Task: estimate the DD-PBE0 on HSE06 geometries result for O at the C position neighboring O at the C position in 4H-SiC (4H polytype, charge +1, spin 1/2, on the hexagonal site of C and the hexagonal site of C, about C1 symmetry, nucleus: Si with 3 C at 1.87 to 1.88 Å, with the most spin) (remark: this charge is never the stable one).
Answer: local spin population from Voronoi analysis 0.369 electrons

Q: What does HSE06 give for As at the Si position neighboring N at the O position in α-quartz SiO2 in P3221, trigonal (charge -1, spin 1/2, about C1 symmetry, nucleus: Si with 4 O at 1.61 to 1.62 Å, 3.14 Å from the atom with the most spin) (remark: this charge is never the stable one)?
A: The local spin population from Voronoi analysis is 0.005 electrons, the PAW-sphere s spin population of the atom is 0.003 electrons, the p-orbital spin population in the atom's PAW sphere is 0.003 electrons and the d-orbital spin population in the atom's PAW sphere is 0.001 electrons.

Task: estimate the r2SCAN on HSE06 geometries result for B on Si's site next to Pt on Si's site in diamond cubic Si in Fd-3m (charge 0, spin 1/2, about C3v symmetry, nucleus: Si with 1 B at 2.07 Å and 3 Si at 2.38 to 2.40 Å, 2.07 Å from the atom with the most spin, mean of 3 alike).
Answer: local spin population from Voronoi analysis 0.009 electrons

Task: estimate the PBEsol on HSE06 geometries result for C at the O position neighboring Si at the Hf position in monoclinic HfO2 in P21/c, monoclinic (charge +3, spin 1/2, on the O site with 3 Hf at a mean 2.08 Å, about C1 symmetry, nucleus: Si with 4 O at 1.71 to 1.83 Å and 1 C at 1.84 Å, part of the defect, 1.84 Å from the atom with the most spin).
Answer: local spin population from Voronoi analysis 0.026 electrons